Simulation summary

Calculations on a neutral Au-on-As antisite in SrAu4As2 [P42/mnm] (28-atom cell, from the pure elements) with PBEsol yield a formation energy of 0.1 eV.
Calculations on neutral Ba_La in BaLa₂Se₃ [P3̄m1, no. 164] (relative to the pure elements, supercell of 24 atoms) with HSE06 (remark: doubtful: it includes the strain energy of another functional's geometry) yield a formation energy of 0.1 eV.